| compound | symmetry | system | functional | remark | result | measured |
|---|---|---|---|---|---|---|
| monoclinic Pd2Cs4Te3Se | C2/m, monoclinic | Cm order with 0% unlike pairs | r2SCAN meta-GGA | - | formation energy -1.0 eV atom⁻¹ | - |
| Sn2HfSe6 | - | sheet, on the lattice of HfSn2S6 | r2SCAN meta-GGA | - | IP 5.8 eV | - |
| Ta8NbV5 | Pm | -1% uniaxial strain along [100] | r2SCAN meta-GGA | - | average volume per atom 16 Å³ per atom | - |
| cubic Cu4AgNb | F-43m, cubic | - | r2SCAN meta-GGA | - | average volume per atom 13 Å³ per atom | - |
| monoclinic C4H8N2O3 | P2_1, monoclinic | at 3 GPa | SCAN | - | calculated lowest direct bandgap 4.954 eV | - |
| monoclinic C8H8I4 | P2_1/c, monoclinic | - | r2SCAN+rVV10+SOC | - | electron band mass 1.70 m_e | - |
| Mn6NO | R-3 | - | r2SCAN+rVV10 | not the ground state; doubtful | DOS within ~0.2 eV of EF 1.419 states/eV per atom | - |
| hexagonal MnTaC | P-62m, hexagonal | - | r2SCAN meta-GGA | - | crystal density 13.21 g/cm3; mean nearest-neighbour distance 2.227 angstrom; unit cell dimension a 5.944 angstrom; lattice parameter c 3.056 angstrom; average distance from the Ta site to its 11 nearest neighbors 2.501 angstrom | - |
| rock-salt PbTe | Fm-3m | - | GFN1-xTB (tight binding) | - | bulk modulus 96 GPa | bulk modulus = 41.3 GPa (cubic, from single-crystal elastic constants) |
| BaCdPt | P4/nmm | - | HSE06 hybrid DFT | - | DOS within ~0.2 eV of EF 0.211 states/eV per atom | - |
| Hf5Rh | C2/m | - | r2SCAN meta-GGA | - | crystal density 13.50 g/cm3; mean nearest-neighbour distance 2.835 angstrom; unit cell dimension a 10.76 angstrom; b lattice parameter 3.284 angstrom; lattice parameter c 7.378 angstrom; conventional-cell β 110.1 deg | - |
| orthorhombic CuSrBaP2 | Cmc2_1, orthorhombic | - | DFT (PBEsol) | - | DOS within ~0.2 eV of EF 0.607 states/eV per atom | - |